With r2SCAN, we obtain for the (010) surface of RbVO3 [Pbcm] (ending in O over Rb) a height of occupied surface states above the valence-band maximum (VBM) of 0.25 eV and an isotropic part of the surface stress tensor (positive for tension) of 0.2 N/m. With r2SCAN+rVV10, we obtain for Ag2PbIrBr8 [P2/m] a magnetic moment at the Ag site of 0.04 μ_B and a magnetic moment at the Ir site of 0.08 μ_B. Calculations on the (001) surface of iron aluminum silicide (Fe4AlSi3) [P4/mmm, tetragonal] (outermost layer 2 Fe, subsurface 2 Si) with r2SCAN yield a work function of 4.21 eV. Calculations on the (110) surface of Ge2O6Zr [C2/c, monoclinic] (outermost layer GeO2, subsurface O, from the bulk band edges) with HSE06 yield an electron affinity χ of 3.11 eV. Calculations on a substitutional fluorine impurity at the selenium site in Cd2SSe [P3m1, trigonal] (defect formation energy minimized over growth conditions) with r2SCAN+rVV10 with HSE06 band edges yield a formation energy for EF in the middle of the band gap of 0.58 eV. Calculations on tellurium hopping between interstitial positions in hafnium telluride (Hf2Te3) [R-3, rhombohedral] (path: the easiest that leads in all three directions) with r2SCAN+rVV10 on a learned potential's paths yield a 3D migration barrier of 1.41 eV. With HSE06, we obtain for Ta on Hf's site in monoclinic HfO2 [P21/c] a full width at half maximum of the emission band at 300 K for hole capture at charge 0 of 0.67 eV. With HSE06, we obtain for the (10-1) surface of BaSr5O6 [C2/m] (ending in BaSr5O6 over BaSr5O6, from the bulk band edges) an electron affinity χ of -0.02 eV.